DFT results

* BaYF6 (space group P-1, No. 2): r²SCAN convex hull distance ΔE_hull 81 meV atom⁻¹, cohesive energy Ec 5.20 eV/atom, density 4.68 g/cc
* K3ScSb2 (space group Ibam, No. 72): r²SCAN r²SCAN bandgap excluding SOC 1.35 eV
* BiCl (space group C2/m): r2SCAN+rVV10 enthalpy of formation -0.8 eV/atom [expt.: BiCl (phase not stated): formation enthalpy = -31.2 kcal/mol (single crystal, 298 K)]
* K2HgGeBr6 (space group R3, No. 146): r2SCAN+rVV10 shifted to the HSE06 gap calculated onset–gap separation (E_onset − E_gap) 0.80 eV, photon energy hν at the 10 per micron onset of direct absorption 2.11 eV, direct-transition absorption coefficient α(589 nm) 0.00 per μm, theoretical maximum power conversion efficiency of a 0.5 μm thick solar cell from direct absorption 11.1 %